Computed values

hexagonal Zr4C2PSe (space group #187), fixed Ti4C2PSe cell
functional: DFT-HSE06
K_0: 403 GPa

tetragonal Fe5Mn3 (space group #139)
functional: DFT-PBEsol
K_0: 248 GPa

rhombohedral Sc4RhPt2Pd (space group #166)
functional: MACE-MPA-0 (machine-learned potential)
K_0: 126 GPa

Hf2Co3Ge (space group P63/mmc)
functional: DFT-PBEsol
K_0: 203 GPa

tetragonal Ca3GeSe4 (space group #123)
functional: DFT-r2SCAN
K_0: 54 GPa

trigonal Al3Se2S (space group #156)
functional: r2SCAN+D3(BJ)
K_0: 32 GPa

rock-salt CdO, fixed CaO cell
functional: optPBE-vdW
K_0: 109 GPa
observed: unstrained CdO (Fm-3m): bulk modulus 140 GPa

trigonal TaNbInC (space group #164)
functional: DFT-r2SCAN
K_0: 176 GPa

CaIn2GeO6 (space group R-3)
functional: DFT-PBEsol
K_0: 102 GPa

FeIr4Cd3 (space group P4/mmm)
functional: DFT-r2SCAN
K_0: 195 GPa

cubic MoCr4In (space group #216), fixed MoCr4Al cell
functional: PET-OMat-S (machine-learned potential)
K_0: 266 GPa

Ga4Al2As3Bi3 (space group P3m1), on the lattice of Ga4Al2As3Sb3
functional: DFT-PBEsol
K_0: 65 GPa

Ba3SiO (space group Pm-3m)
functional: DFT-PBEsol
K_0: 43 GPa

hexagonal KBaAs (space group #189)
functional: PET-OMat-S (machine-learned potential)
K_0: 24 GPa

HfPdRuGa (space group F-43m), on the lattice of HfPdNiGa
functional: MACE-MPA-0 (machine-learned potential)
K_0: 209 GPa

tetragonal Sr2GeO4 (space group #139)
functional: rigid-ion Morse (force field)
K_0: 130 GPa

monoclinic CH4N2Te (space group #14)
functional: r2SCAN+D3(BJ)
K_0: 12 GPa

MnNi5Al (space group P4/mmm)
functional: SevenNet-l3i5 (machine-learned potential)
remark: not the ground state
K_0: 150 GPa

Ga2SeS (space group P21/m)
functional: rev-vdW-DF2
K_0: 31 GPa

Cd4Hg2SeTe5 (space group Cm)
functional: PET-OMat-S (machine-learned potential)
K_0: 35 GPa

orthorhombic Cu2ZnGeSe4 (space group #40)
functional: PET-MAD-S 1.6 (machine-learned potential)
K_0: 63 GPa

FeSi-type PtAl
functional: PET-OMat-S (machine-learned potential)
K_0: 183 GPa

tetragonal Ta8Hg (space group #139)
functional: PET-OMAD-S (machine-learned potential)
K_0: 183 GPa

TaWCo3Ni3 (space group Amm2)
functional: DFT-r2SCAN
K_0: 276 GPa